Computed values

Formula, Symmetry, System, experimental value, Theory, Calculated band-gap energy [eV]
HfZrS2Se2, -, "atomically thin sheet, under an in-plane biaxial strain of +3%", -, GGA-PBEsol, 0.9
ilmenite magnesium titanium trioxide, -, -, band gap = 3.7 eV (298 K), r²SCANh, 4.9
hafnium titanium nickel silicide HfTiNi2Si4, Pm, uniaxial strain ∥ [100]: -1%, -, GGA-PBEsol, 0.0
Pb2TeSeO6, Pm, -, -, GGA-PBEsol, 2.5
AlBNP, P-6m2, -, -, SCAN, 0.8
InGaAs2, Cm, +2.4% uniaxial strain along [100], "unstrained Ga0.5In0.5As (alloy, F-43m): band gap = 0.81 eV", vdW-DF-cx, 0.0
tantalum niobium molybdenum carbide Ta2Nb3MoC6, P3m1, -, -, r²SCAN, 0.0
HgZn4Te5, I-4, -, -, vdW-DF-cx, 0.7